{"compound": "N dangling bond (backed by two Si) near the interface of SiO2 on Si3N4 (model 2)", "system": "d_int = 1.2 Å (in a-Si3N4, from interface #2)", "method": "HSE06", "remark": "one site in one model; this method missed its lab check", "transition level above valence band of amorphous Si3N4 (0/-1) [eV]": 1.56}